First-principles data

Calculations on the reaction MoF* → Mo* + F* on Mo/N-terminated β-Mo2N(001) with optB88-vdW//rev-vdW-DF2 (remark: this method puts whole depositions too far uphill) yield an energy change of the surface reaction, each species adsorbed on its own of 0.68 eV.